Calculated properties

HSE12s run on ordered In0.5Al0.25Ga0.25Se (No. 1) (remark: doubtful: it includes the strain energy of another functional's geometry) finished: ΔH_mix relative to InAlSe2 (P-1) and InGaSe2 (P-1) = 0.978 meV/atom